Calculated properties

Task: estimate the PBEsol on r2SCAN geometries result for the recoil ejection of Hf from the surface of HfO2(-111) (monoclinic), bare then modified, O ⟶ 2 Cl at 0.8 nm⁻² (kick along the outward normal to the Hf atom, which has 5 Hf-O and 2 Hf-Cl bonds to the surface and lies 1.77 Å below the highest atom, 1.31 nm² cell at 0 K) (remark: not checked against measurements).
Answer: energy to remove a neutral Hf atom to infinity without relaxation 24.59 eV